First-principles data

- Li₄Y₃SbSe₈ (R3̄m): r²SCAN in-plane (ab) electron effective mass 0.57 m0, c-axis electron effective mass 0.73 m0
- La₇Rh₂Te₂ (Cm): r²SCAN E_form -0.96 eV atom⁻¹
- Sr₂RhPtIn₄ (Amm2): r²SCAN computed band gap 0.00 eV
- MgSc₂Se₄ spinel: r²SCAN avg. Bader vol. (Mg) 7.0 Å^3, avg. Bader vol. (Sc) 10.8 Å^3, avg. Bader vol. (Se) 36.5 Å^3